Relaxed structures from a DFT study of interstitial N at the C core of the basal 30° Shockley partial in SiC (P63mc)

They can include metastable forms and reference structures, such as a clean host or a free molecule. Learned potentials proposed many of the starting structures, and made any amorphous part.

The defect in the dipole's cell (C448NSi448, charge +1), relaxed in r2SCAN:
897
Lattice="19.1785 -20.1684 -0.681 18.2296 20.1684 0.7312 0 0 12.3107" pbc="T T T"
Si 11.899 0.267 0.039
C 19.059 -2.836 0.149
Si 20.825 -2.2 0.127
C 15.407 -0.333 0.076
C 17.26 -17.957 0.197
Si 20.815 -17.328 0.206
C 20.901 -5.354 0.238
Si 19.112 -4.731 0.222
C 24.435 -2.801 0.182
Si 15.505 -2.223 0.18
Si 26.21 -2.138 0.196
C 15.546 -15.434 0.287
C 20.876 -15.439 0.256
Si 19.103 -14.807 0.264
C 19.136 -12.912 0.292
C 24.496 -12.924 0.319
Si 15.582 -12.289 0.324
Si 20.919 -12.287 0.295
C 15.592 -10.403 0.322
C 20.931 -10.397 0.303
Si 17.369 -9.773 0.3
Si 22.713 -9.762 0.326
C 12.034 -7.889 0.348
C 17.364 -7.88 0.28
C 22.707 -7.861 0.318
Si 15.586 -7.264 0.292
Si 20.921 -7.245 0.282
C 15.568 -5.377 0.261
Si 13.792 -4.758 0.299
Si 24.476 -4.697 0.277
C 13.749 -2.862 0.255
Si 10.248 -2.356 0.343
C 13.802 -12.903 0.362
C 10.256 -10.387 0.423
C 26.286 -10.404 0.388
Si 12.036 -9.774 0.371
Si 10.254 -7.283 0.409
Si 26.285 -7.213 0.394
C 10.252 -5.401 0.41
C 26.282 -5.302 0.359
Si 28.07 -9.77 0.454
C 28.066 -7.859 0.479
Si 8.477 -4.78 0.497
Si 29.894 -4.701 0.545
C 8.484 -2.886 0.547
C 31.671 -5.354 0.599
C 29.938 -2.804 0.605
C 3.21 -2.845 0.676
Si 4.981 -2.218 0.667
Si 31.75 -2.194 0.693
Si 8.569 0.272 0.702
C 5.019 -0.324 0.797
C 31.875 -0.299 0.84
Si 3.283 0.317 0.804
Si 35.409 0.32 0.845
Si 30.139 0.343 0.912
C 3.404 2.207 0.889
C 8.822 2.125 1.018
C 30.198 2.242 1.026
Si 7.019 2.803 0.96
Si 33.731 2.845 0.965
C 7.078 4.691 1.008
Si 5.289 5.346 0.974
Si 7.107 7.862 1.047
Si 28.477 2.972 1.141
Si 10.695 5.298 1.134
Si 32.012 5.374 1.069
C 10.687 7.208 1.131
C 28.488 4.829 1.162
Si 26.708 5.422 1.239
C 26.707 7.301 1.23
Si 12.471 7.85 1.209
Si 28.486 7.906 1.17
C 12.463 9.749 1.218
Si 24.926 10.403 1.225
C 24.929 12.289 1.219
C 24.999 2.254 1.313
C 12.494 4.678 1.26
C 23.182 4.755 1.32
Si 16.079 5.349 1.326
Si 21.406 5.374 1.34
C 16.052 7.243 1.284
C 21.384 7.267 1.308
Si 17.828 7.876 1.304
Si 23.153 7.899 1.283
C 17.817 9.764 1.293
C 23.149 9.78 1.265
Si 14.247 10.387 1.264
Si 19.595 10.399 1.293
C 14.252 12.287 1.285
C 19.601 12.292 1.302
Si 12.471 12.92 1.251
Si 17.824 12.913 1.311
Si 23.155 12.91 1.27
C 17.849 14.803 1.344
C 23.172 14.795 1.304
Si 16.076 15.436 1.343
Si 21.403 15.431 1.342
Si 25.077 0.353 1.435
C 14.34 2.186 1.417
C 19.71 2.216 1.424
Si 12.523 2.786 1.359
Si 17.924 2.837 1.422
Si 23.226 2.866 1.369
C 17.866 4.725 1.356
C 16.126 17.332 1.406
Si 17.913 17.963 1.425
C 23.347 -0.297 1.522
Si 19.817 0.32 1.528
C 17.99 19.859 1.507
C 18.069 -0.324 1.565
Si 14.467 0.297 1.587
C 19.917 -17.958 1.731
Si 18.154 -17.328 1.746
C 16.403 -2.85 1.717
C 21.736 -2.824 1.688
Si 18.161 -2.212 1.675
Si 23.506 -2.182 1.685
C 12.666 -0.359 1.673
C 18.207 -15.439 1.797
Si 16.439 -14.805 1.826
Si 21.781 -14.812 1.804
C 21.813 -12.915 1.832
Si 18.247 -12.29 1.835
C 18.259 -10.402 1.838
Si 20.038 -9.768 1.838
C 14.696 -7.882 1.84
C 20.033 -7.873 1.822
Si 18.251 -7.255 1.812
C 18.231 -5.367 1.773
C 23.585 -5.336 1.817
Si 16.45 -4.743 1.782
Si 21.787 -4.719 1.771
C 27.207 -2.723 1.816
Si 12.844 -2.241 1.791
C 16.467 -12.913 1.854
Si 12.922 -12.276 1.911
Si 23.601 -12.292 1.856
C 12.927 -10.397 1.901
C 23.608 -10.396 1.871
Si 14.703 -9.774 1.863
Si 25.392 -9.76 1.917
C 25.388 -7.85 1.922
Si 12.917 -7.27 1.875
Si 23.599 -7.231 1.861
C 12.899 -5.38 1.854
Si 11.121 -4.766 1.936
Si 27.192 -4.656 1.904
C 11.075 -2.829 1.938
Si 9.363 -9.773 1.97
C 9.362 -7.894 1.953
Si 7.588 -7.273 2.019
Si 28.965 -7.226 2.036
C 7.597 -5.392 2.044
C 28.975 -5.321 2.053
Si 5.832 -4.749 2.11
Si 7.647 -2.254 2.143
Si 29.05 -2.161 2.145
Si 32.578 -4.725 2.163
C 5.867 -2.853 2.175
C 32.628 -2.828 2.231
Si 2.335 -2.208 2.229
Si 34.425 -2.203 2.272
C 7.776 -0.364 2.265
C 2.395 -0.313 2.319
Si 0.646 0.32 2.331
Si 5.982 0.294 2.318
Si 27.635 0.551 2.347
C 34.513 -0.307 2.372
Si 32.755 0.328 2.406
Si 4.322 2.826 2.445
C 29.272 -0.294 2.456
C 6.105 2.179 2.466
C 32.839 2.219 2.499
C 4.383 4.716 2.497
Si 9.772 2.732 2.642
Si 31.087 2.861 2.567
C 9.786 4.645 2.637
C 31.121 4.751 2.614
Si 7.993 5.312 2.572
C 8.004 7.221 2.592
C 27.619 2.37 2.704
Si 29.367 5.419 2.693
C 29.374 7.298 2.701
Si 9.79 7.849 2.659
C 9.786 9.752 2.683
Si 11.568 10.389 2.748
Si 25.852 2.919 2.823
C 25.826 4.793 2.796
Si 13.396 5.327 2.801
Si 24.054 5.399 2.843
C 13.374 7.227 2.763
C 18.721 7.255 2.849
C 24.042 7.285 2.819
Si 15.154 7.864 2.812
Si 20.493 7.885 2.845
Si 25.816 7.906 2.775
C 15.143 9.756 2.808
C 20.485 9.772 2.83
C 25.814 9.782 2.756
Si 16.924 10.393 2.83
Si 22.261 10.404 2.809
C 11.569 12.296 2.775
C 16.93 12.289 2.845
C 22.267 12.293 2.812
Si 15.15 12.913 2.834
Si 20.492 12.914 2.842
C 11.602 2.131 2.895
C 22.36 2.231 2.927
Si 15.245 2.823 2.945
Si 20.582 2.849 2.948
C 15.191 4.71 2.865
C 20.528 4.737 2.891
Si 18.748 5.362 2.887
C 15.175 14.805 2.866
C 20.514 14.802 2.876
Si 18.743 15.434 2.893
C 26.056 -0.247 2.989
Si 22.454 0.336 3.041
C 17.042 2.204 2.969
C 18.787 17.328 2.954
C 15.414 -0.339 3.113
C 20.709 -0.312 3.085
Si 17.163 0.309 3.077
C 19.06 -2.837 3.227
Si 15.506 -2.228 3.241
Si 20.824 -2.2 3.206
C 17.26 -17.957 3.275
Si 20.822 -17.331 3.281
C 20.879 -15.442 3.333
Si 19.105 -14.809 3.341
C 15.57 -5.38 3.334
C 20.901 -5.355 3.316
Si 19.113 -4.732 3.3
C 13.755 -2.873 3.31
C 24.451 -2.788 3.259
Si 26.238 -2.118 3.279
Si 11.791 0.254 3.281
C 15.547 -15.434 3.364
C 13.803 -12.904 3.439
C 19.137 -12.914 3.369
C 24.495 -12.924 3.397
Si 15.582 -12.29 3.399
Si 20.921 -12.289 3.372
C 15.592 -10.405 3.396
C 20.931 -10.399 3.381
Si 12.036 -9.778 3.446
Si 17.37 -9.774 3.377
Si 22.713 -9.764 3.403
C 12.034 -7.894 3.424
C 17.365 -7.881 3.356
C 22.707 -7.864 3.395
Si 15.588 -7.266 3.369
Si 20.921 -7.246 3.36
C 26.284 -5.302 3.435
Si 13.794 -4.766 3.37
Si 24.482 -4.691 3.354
C 10.255 -10.388 3.5
C 26.287 -10.406 3.466
Si 28.07 -9.77 3.532
Si 10.254 -7.291 3.477
Si 26.286 -7.213 3.47
C 10.249 -5.416 3.479
C 28.067 -7.859 3.557
Si 8.477 -4.79 3.586
Si 29.892 -4.702 3.628
Si 10.227 -2.314 3.59
C 31.67 -5.354 3.678
C 8.474 -2.914 3.656
C 3.214 -2.843 3.749
C 29.933 -2.806 3.695
Si 4.989 -2.22 3.737
Si 31.744 -2.189 3.778
C 5.063 -0.326 3.828
C 31.855 -0.295 3.937
Si 3.308 0.314 3.857
Si 8.581 0.266 3.888
Si 35.41 0.321 3.924
Si 30.098 0.351 4.007
C 3.414 2.203 3.963
Si 7.024 2.806 4.042
Si 33.731 2.845 4.042
C 8.804 2.139 4.106
C 30.201 2.24 4.11
C 7.075 4.695 4.087
Si 5.291 5.345 4.052
Si 32.013 5.374 4.146
Si 7.107 7.86 4.125
C 10.215 -0.505 4.16
Si 28.472 2.929 4.228
C 28.483 4.805 4.243
Si 10.698 5.296 4.206
C 10.688 7.207 4.207
Si 28.485 7.906 4.247
C 12.502 4.683 4.331
Si 26.71 5.417 4.317
C 26.707 7.298 4.307
Si 12.472 7.85 4.287
C 12.464 9.749 4.296
C 23.149 9.78 4.343
Si 14.247 10.387 4.341
Si 24.925 10.402 4.303
C 24.929 12.287 4.297
Si 12.471 12.92 4.329
Si 23.156 12.91 4.347
C 24.999 2.263 4.388
Si 12.542 2.794 4.422
Si 23.226 2.867 4.444
C 17.866 4.724 4.433
C 23.182 4.756 4.397
Si 16.079 5.348 4.403
Si 21.405 5.375 4.417
C 16.051 7.243 4.362
C 21.383 7.267 4.386
Si 17.828 7.875 4.382
Si 23.153 7.899 4.36
C 17.817 9.764 4.371
Si 19.595 10.399 4.371
C 14.251 12.287 4.362
C 19.602 12.292 4.38
Si 17.825 12.913 4.39
C 17.85 14.803 4.423
C 23.173 14.795 4.379
Si 16.077 15.436 4.421
Si 21.405 15.431 4.419
Si 25.116 0.37 4.496
C 14.362 2.187 4.487
C 19.71 2.215 4.501
Si 17.923 2.836 4.499
C 16.127 17.331 4.483
Si 17.913 17.962 4.504
C 18.059 -0.323 4.638
C 23.367 -0.289 4.583
Si 14.552 0.294 4.641
Si 19.811 0.32 4.604
C 17.989 19.858 4.587
Si 18.159 -2.212 4.75
C 12.859 -0.376 4.716
C 19.922 -17.96 4.807
Si 18.156 -17.33 4.823
C 18.231 -5.368 4.849
Si 21.789 -4.717 4.847
C 16.401 -2.85 4.789
C 21.739 -2.821 4.764
Si 23.511 -2.174 4.758
C 18.208 -15.44 4.875
Si 16.439 -14.806 4.903
Si 21.781 -14.81 4.882
C 16.467 -12.913 4.931
C 21.813 -12.914 4.91
Si 18.248 -12.291 4.912
Si 23.602 -12.293 4.934
C 18.259 -10.403 4.915
C 23.609 -10.397 4.95
Si 14.708 -9.782 4.94
Si 20.038 -9.769 4.916
C 14.709 -7.898 4.917
C 20.033 -7.874 4.9
Si 18.252 -7.256 4.889
Si 23.6 -7.231 4.937
C 12.934 -5.427 4.928
C 23.586 -5.336 4.892
Si 16.45 -4.745 4.857
C 27.198 -2.733 4.897
Si 12.888 -2.271 4.855
Si 12.922 -12.276 4.988
C 12.928 -10.398 4.979
Si 9.364 -9.774 5.047
Si 25.393 -9.761 4.995
C 9.363 -7.894 5.03
C 25.389 -7.85 4.999
Si 12.934 -7.295 4.951
Si 11.162 -4.847 5
Si 27.189 -4.659 4.982
C 11.178 -3.015 4.992
Si 7.588 -7.277 5.099
Si 28.965 -7.228 5.114
C 7.592 -5.401 5.127
C 28.973 -5.325 5.132
Si 5.827 -4.755 5.189
Si 32.58 -4.726 5.24
Si 7.601 -2.249 5.216
Si 29.021 -2.149 5.224
C 5.843 -2.867 5.257
C 32.633 -2.831 5.307
Si 2.345 -2.209 5.306
Si 34.427 -2.203 5.348
C 7.613 -0.357 5.344
C 2.422 -0.314 5.387
C 34.518 -0.308 5.447
Si 0.659 0.317 5.405
Si 5.921 0.304 5.397
C 29.159 -0.264 5.517
Si 32.766 0.33 5.475
C 6.092 2.188 5.544
Si 4.321 2.833 5.524
C 32.842 2.22 5.576
Si 31.091 2.863 5.641
C 4.381 4.72 5.575
Si 7.998 5.309 5.647
Si 9.798 2.736 5.7
C 9.795 4.645 5.713
C 31.122 4.752 5.691
C 8.006 7.218 5.669
Si 9.791 7.845 5.737
C 27.589 2.374 5.778
Si 29.368 5.421 5.762
C 13.373 7.223 5.842
C 29.375 7.298 5.775
C 9.786 9.75 5.761
C 25.814 9.782 5.834
Si 11.568 10.389 5.826
C 10.259 -0.524 5.921
Si 25.837 2.93 5.898
C 15.192 4.71 5.945
C 25.82 4.8 5.876
Si 13.396 5.322 5.881
Si 24.05 5.402 5.921
C 18.721 7.255 5.927
C 24.04 7.287 5.897
Si 15.153 7.863 5.89
Si 20.494 7.885 5.923
Si 25.815 7.905 5.852
C 15.142 9.755 5.886
C 20.485 9.772 5.908
Si 16.924 10.392 5.908
Si 22.261 10.404 5.887
C 11.568 12.295 5.853
C 16.93 12.288 5.923
C 22.268 12.295 5.89
Si 15.15 12.912 5.911
Si 20.493 12.915 5.92
C 15.176 14.804 5.944
C 25.949 -0.285 6.045
C 11.644 2.145 5.95
C 17.045 2.204 6.049
C 22.363 2.231 6.004
Si 15.247 2.823 6.021
Si 20.583 2.848 6.025
C 20.529 4.736 5.968
Si 18.748 5.361 5.965
C 20.516 14.803 5.954
Si 18.745 15.435 5.971
C 18.792 17.33 6.032
Si 22.464 0.336 6.11
Si 27.589 0.555 6.141
C 15.435 -0.339 6.204
C 20.714 -0.312 6.159
Si 11.895 0.258 6.166
Si 17.174 0.31 6.166
C 19.06 -2.836 6.303
C 24.434 -2.801 6.338
Si 15.52 -2.228 6.322
Si 20.826 -2.2 6.282
C 17.261 -17.958 6.352
Si 20.821 -17.331 6.359
C 15.546 -15.435 6.442
C 20.879 -15.442 6.41
Si 19.105 -14.809 6.419
C 19.137 -12.914 6.447
Si 20.921 -12.289 6.449
C 17.368 -7.883 6.435
Si 15.591 -7.27 6.446
Si 20.921 -7.245 6.437
C 15.577 -5.385 6.413
C 20.902 -5.355 6.393
Si 13.803 -4.775 6.443
Si 19.113 -4.731 6.377
Si 24.476 -4.697 6.432
C 13.775 -2.884 6.389
Si 26.21 -2.138 6.351
C 13.802 -12.904 6.518
C 24.498 -12.928 6.475
Si 15.582 -12.291 6.478
C 15.593 -10.407 6.476
C 20.931 -10.399 6.458
C 26.287 -10.407 6.544
Si 12.037 -9.78 6.525
Si 17.371 -9.776 6.455
Si 22.713 -9.762 6.48
C 12.036 -7.898 6.502
C 22.708 -7.862 6.473
Si 26.285 -7.213 6.549
C 26.282 -5.302 6.514
Si 10.266 -2.336 6.465
C 10.256 -10.389 6.578
Si 28.07 -9.771 6.61
C 28.066 -7.86 6.635
Si 10.253 -7.3 6.559
C 10.251 -5.431 6.553
Si 8.484 -4.785 6.653
Si 29.894 -4.701 6.701
C 8.497 -2.899 6.705
C 31.671 -5.354 6.755
C 3.216 -2.844 6.833
C 29.938 -2.804 6.761
Si 4.991 -2.221 6.82
Si 31.749 -2.193 6.848
Si 8.674 0.242 6.796
C 5.055 -0.327 6.924
Si 3.305 0.314 6.947
C 31.875 -0.299 6.996
Si 35.41 0.32 7
C 3.413 2.203 7.042
Si 30.138 0.343 7.067
Si 7.041 2.787 7.109
Si 33.731 2.845 7.12
Si 5.295 5.339 7.128
C 8.845 2.107 7.162
C 30.198 2.242 7.182
C 7.086 4.681 7.163
Si 32.012 5.374 7.225
Si 7.109 7.858 7.202
Si 28.477 2.972 7.297
C 28.488 4.829 7.317
Si 10.698 5.289 7.287
C 10.688 7.202 7.287
Si 28.485 7.904 7.325
C 12.499 4.673 7.415
Si 26.708 5.422 7.394
C 16.052 7.243 7.44
C 26.706 7.3 7.385
Si 12.471 7.848 7.365
Si 23.153 7.898 7.439
C 12.463 9.747 7.374
C 17.817 9.764 7.449
C 23.149 9.78 7.421
Si 14.247 10.386 7.419
Si 19.595 10.399 7.449
Si 24.926 10.402 7.382
C 14.251 12.287 7.44
C 24.93 12.287 7.379
Si 12.471 12.92 7.406
Si 23.157 12.91 7.427
C 24.999 2.253 7.469
Si 12.537 2.78 7.497
Si 23.225 2.866 7.524
C 17.867 4.725 7.512
C 23.182 4.755 7.475
Si 16.079 5.348 7.481
Si 21.405 5.374 7.496
C 21.383 7.266 7.464
Si 17.828 7.875 7.46
C 19.602 12.292 7.457
Si 17.824 12.913 7.467
C 17.849 14.803 7.5
C 23.174 14.795 7.462
Si 16.076 15.436 7.498
Si 21.406 15.431 7.499
Si 25.076 0.353 7.59
C 14.357 2.182 7.567
C 19.711 2.216 7.579
Si 17.925 2.837 7.577
C 16.126 17.332 7.561
Si 17.913 17.962 7.58
C 12.779 -0.383 7.749
C 18.07 -0.323 7.72
C 23.346 -0.297 7.678
Si 14.526 0.292 7.708
Si 19.818 0.32 7.684
C 17.991 19.858 7.661
C 21.734 -2.823 7.845
Si 18.163 -2.212 7.83
Si 23.505 -2.182 7.841
C 19.919 -17.959 7.884
Si 18.155 -17.328 7.9
C 18.233 -5.367 7.928
Si 16.452 -4.745 7.936
Si 21.787 -4.719 7.926
C 16.405 -2.85 7.871
Si 12.882 -2.269 7.91
C 18.208 -15.439 7.952
Si 16.439 -14.806 7.981
Si 21.781 -14.812 7.958
C 16.467 -12.913 8.009
C 21.813 -12.915 7.987
Si 18.248 -12.291 7.99
Si 23.601 -12.291 8.009
C 18.259 -10.403 7.994
C 23.608 -10.396 8.026
Si 14.706 -9.779 8.018
Si 20.038 -9.768 7.993
C 14.704 -7.89 7.995
C 20.033 -7.873 7.978
Si 12.927 -7.285 8.027
Si 18.253 -7.256 7.967
Si 23.599 -7.231 8.016
C 12.921 -5.404 8.003
C 23.584 -5.336 7.973
C 11.138 -2.922 8.012
C 27.207 -2.723 7.971
Si 12.922 -12.277 8.067
C 12.928 -10.398 8.058
Si 9.364 -9.774 8.127
Si 25.392 -9.761 8.072
C 9.364 -7.895 8.111
C 25.388 -7.85 8.077
Si 11.148 -4.814 8.054
Si 27.191 -4.656 8.059
Si 7.591 -7.272 8.177
Si 28.965 -7.227 8.191
C 7.602 -5.389 8.205
C 28.975 -5.321 8.208
Si 5.836 -4.747 8.266
Si 32.578 -4.725 8.318
C 5.878 -2.851 8.335
Si 7.662 -2.244 8.287
Si 29.05 -2.161 8.301
C 32.628 -2.828 8.386
Si 2.337 -2.209 8.381
Si 34.425 -2.203 8.427
C 7.786 -0.351 8.406
C 2.404 -0.313 8.462
C 34.513 -0.308 8.527
Si 0.651 0.319 8.481
Si 5.98 0.294 8.454
Si 27.635 0.551 8.503
C 29.271 -0.294 8.612
Si 32.755 0.328 8.561
C 6.108 2.181 8.618
Si 4.323 2.827 8.598
C 32.839 2.219 8.654
Si 31.087 2.861 8.723
C 4.384 4.716 8.652
Si 7.998 5.305 8.724
C 8.007 7.215 8.747
Si 9.779 2.703 8.777
C 9.793 4.625 8.793
C 31.121 4.751 8.77
Si 29.367 5.419 8.849
Si 9.791 7.846 8.814
C 9.786 9.75 8.839
C 27.618 2.37 8.86
C 13.373 7.222 8.919
C 29.374 7.297 8.857
Si 25.816 7.905 8.931
C 25.815 9.781 8.912
Si 11.568 10.388 8.904
C 11.568 12.296 8.93
C 11.625 2.091 9.039
Si 25.851 2.919 8.979
C 15.191 4.709 9.022
C 20.528 4.737 9.047
C 25.826 4.793 8.952
Si 13.396 5.321 8.957
Si 18.747 5.361 9.043
Si 24.054 5.399 8.998
C 18.721 7.255 9.005
C 24.042 7.285 8.975
Si 15.153 7.862 8.967
Si 20.493 7.885 9.001
C 15.142 9.754 8.964
C 20.485 9.771 8.986
Si 16.924 10.392 8.986
Si 22.261 10.404 8.965
C 16.93 12.289 9
C 22.266 12.293 8.968
Si 15.15 12.912 8.989
Si 20.492 12.914 8.997
C 15.175 14.805 9.021
C 20.514 14.802 9.031
Si 18.744 15.434 9.048
C 26.055 -0.247 9.144
C 17.044 2.204 9.126
C 22.359 2.231 9.083
Si 15.249 2.823 9.099
Si 20.581 2.848 9.104
C 18.788 17.329 9.109
C 20.706 -0.312 9.243
Si 17.168 0.309 9.238
Si 22.452 0.336 9.198
C 15.42 -0.336 9.276
Si 11.997 0.231 9.282
C 17.261 -17.957 9.429
Si 20.818 -17.329 9.435
C 19.057 -2.835 9.385
C 24.451 -2.788 9.414
Si 15.511 -2.226 9.398
Si 20.822 -2.2 9.363
Si 26.238 -2.118 9.435
C 15.547 -15.434 9.519
C 20.878 -15.44 9.488
Si 19.103 -14.808 9.496
C 19.136 -12.913 9.525
Si 20.92 -12.288 9.526
C 20.93 -10.398 9.536
Si 17.37 -9.774 9.532
C 17.366 -7.881 9.512
Si 15.589 -7.267 9.524
Si 20.921 -7.245 9.515
C 15.572 -5.379 9.491
C 20.9 -5.355 9.472
Si 13.796 -4.768 9.524
Si 19.111 -4.731 9.456
Si 24.482 -4.691 9.509
C 13.756 -2.871 9.465
C 13.803 -12.903 9.595
C 24.493 -12.919 9.552
Si 15.582 -12.29 9.556
C 15.593 -10.406 9.553
C 26.286 -10.406 9.62
Si 12.037 -9.776 9.603
Si 22.712 -9.763 9.558
C 12.037 -7.892 9.581
C 22.707 -7.863 9.551
Si 10.257 -7.287 9.633
Si 26.286 -7.213 9.625
C 10.261 -5.404 9.632
C 26.284 -5.302 9.59
Si 10.325 -2.45 9.597
N 10.575 -0.707 9.622
C 10.256 -10.386 9.657
Si 28.07 -9.77 9.687
C 28.067 -7.859 9.712
Si 8.485 -4.778 9.738
C 31.67 -5.354 9.833
Si 29.892 -4.702 9.783
C 8.521 -2.874 9.803
C 3.212 -2.843 9.903
C 29.934 -2.806 9.85
Si 4.985 -2.218 9.888
Si 31.744 -2.189 9.933
C 5.051 -0.321 9.975
Si 3.298 0.316 10.006
C 31.855 -0.295 10.092
Si 8.352 0.345 10.085
Si 35.412 0.321 10.077
C 3.41 2.206 10.117
Si 30.098 0.351 10.162
Si 6.994 2.832 10.198
Si 33.731 2.846 10.197
C 7.069 4.707 10.244
Si 5.283 5.353 10.207
C 8.787 2.169 10.262
C 30.201 2.24 10.266
Si 32.013 5.374 10.302
Si 7.107 7.86 10.279
Si 28.472 2.929 10.384
C 28.483 4.805 10.399
Si 10.696 5.29 10.361
C 10.688 7.203 10.362
Si 12.471 7.848 10.442
Si 28.485 7.907 10.403
C 24.999 2.263 10.543
C 12.497 4.671 10.487
Si 26.71 5.417 10.472
C 16.051 7.242 10.518
C 21.384 7.267 10.541
C 26.708 7.298 10.463
Si 17.827 7.875 10.538
Si 23.153 7.899 10.516
C 12.463 9.747 10.452
C 17.816 9.763 10.527
C 23.149 9.78 10.498
Si 14.247 10.386 10.497
Si 19.595 10.398 10.526
Si 24.926 10.403 10.458
C 14.251 12.287 10.518
C 19.601 12.292 10.535
C 24.929 12.289 10.454
Si 12.471 12.92 10.484
Si 17.824 12.913 10.544
Si 23.156 12.91 10.502
C 23.172 14.796 10.533
C 14.362 2.188 10.646
Si 12.538 2.78 10.579
Si 23.226 2.867 10.599
C 17.865 4.724 10.59
C 23.182 4.756 10.552
Si 16.078 5.347 10.56
Si 21.405 5.375 10.573
C 17.849 14.803 10.578
Si 16.077 15.436 10.576
Si 21.404 15.431 10.573
C 16.127 17.331 10.638
C 23.367 -0.289 10.739
Si 25.116 0.37 10.651
C 19.708 2.215 10.659
Si 17.922 2.836 10.657
Si 17.913 17.963 10.658
C 17.991 19.858 10.739
C 9.884 -0.335 10.75
C 18.052 -0.322 10.804
Si 14.56 0.301 10.813
Si 19.807 0.32 10.765
C 21.739 -2.821 10.919
Si 18.155 -2.211 10.91
Si 23.51 -2.174 10.914
C 12.853 -0.354 10.882
C 19.92 -17.959 10.962
Si 18.155 -17.329 10.978
C 18.207 -15.439 11.03
Si 21.775 -14.805 11.038
Si 18.25 -7.255 11.045
C 18.228 -5.365 11.007
C 23.585 -5.336 11.047
Si 16.446 -4.741 11.016
Si 21.789 -4.717 11.003
C 16.392 -2.845 10.953
Si 12.894 -2.257 11.013
Si 16.439 -14.806 11.059
C 16.467 -12.912 11.088
C 21.811 -12.91 11.065
Si 12.922 -12.275 11.144
Si 18.247 -12.29 11.068
Si 23.599 -12.29 11.089
C 12.928 -10.395 11.135
C 18.258 -10.402 11.072
C 23.608 -10.395 11.105
Si 14.707 -9.778 11.096
Si 20.038 -9.768 11.071
Si 25.392 -9.76 11.15
C 14.707 -7.892 11.073
C 20.031 -7.872 11.056
Si 12.933 -7.287 11.108
Si 23.599 -7.231 11.092
C 12.932 -5.413 11.087
Si 27.189 -4.659 11.138
C 11.169 -2.976 11.149
C 27.198 -2.733 11.052
Si 9.365 -9.768 11.204
C 9.366 -7.883 11.188
C 25.389 -7.849 11.154
Si 11.164 -4.832 11.164
Si 7.588 -7.271 11.253
Si 28.965 -7.228 11.269
C 7.594 -5.388 11.277
C 28.973 -5.325 11.287
Si 5.823 -4.754 11.342
Si 32.58 -4.726 11.395
C 5.84 -2.866 11.407
Si 7.589 -2.238 11.372
Si 29.021 -2.149 11.379
C 32.633 -2.83 11.462
Si 2.341 -2.208 11.46
Si 34.427 -2.203 11.503
C 2.417 -0.312 11.542
C 7.504 -0.344 11.567
C 34.52 -0.308 11.602
Si 0.656 0.319 11.56
Si 5.839 0.317 11.577
Si 32.767 0.33 11.63
C 29.16 -0.264 11.673
C 6.07 2.201 11.702
C 32.842 2.22 11.731
Si 4.303 2.844 11.681
C 4.374 4.729 11.731
Si 31.091 2.863 11.797
C 31.122 4.752 11.847
Si 7.992 5.317 11.805
C 8.004 7.222 11.825
C 27.59 2.374 11.933
Si 9.781 2.752 11.873
C 9.789 4.652 11.872
Si 29.368 5.422 11.918
C 29.375 7.299 11.931
Si 9.79 7.847 11.892
C 9.786 9.751 11.916
C 25.821 4.8 12.031
Si 13.392 5.319 12.037
C 13.371 7.221 11.996
Si 15.153 7.862 12.045
Si 25.817 7.907 12.007
C 15.141 9.754 12.041
C 25.816 9.785 11.989
Si 11.568 10.389 11.981
Si 22.261 10.404 12.042
C 11.568 12.296 12.008
C 22.267 12.295 12.045
C 11.623 2.142 12.118
Si 25.837 2.93 12.053
C 15.189 4.709 12.102
C 20.529 4.737 12.124
Si 18.748 5.361 12.12
Si 24.051 5.403 12.076
C 18.721 7.255 12.082
C 24.041 7.288 12.052
Si 20.494 7.885 12.078
C 20.485 9.772 12.063
Si 16.923 10.392 12.063
C 16.93 12.288 12.078
Si 15.15 12.912 12.066
Si 20.492 12.915 12.075
C 15.176 14.804 12.099
C 20.514 14.803 12.108
Si 18.744 15.435 12.126
C 10.163 -0.471 12.156
C 25.949 -0.285 12.2
C 17.039 2.204 12.208
C 22.363 2.231 12.16
Si 15.242 2.823 12.183
Si 20.583 2.848 12.181
C 18.79 17.33 12.186
C 20.714 -0.312 12.315
Si 17.16 0.311 12.334
Si 22.464 0.336 12.265
Si 27.59 0.555 12.296
